At the DFT (r2SCAN) level, an O vacancy with added 2 F near the interface of orthorhombic Hf0.5Zr0.5O2(100) on amorphous SiO2 (within orthorhombic-phase Hf₀.₅Zr₀.₅O₂ at a distance of 0.3 Å from interface 1) (remark: one site in one model; the defect moves or rebonds away from this site; the same calculation in HSE06 missed its lab check) shows a transition level above valence band of orthorhombic Hf0.5Zr0.5O2 (+2/+1) of 0.14 eV.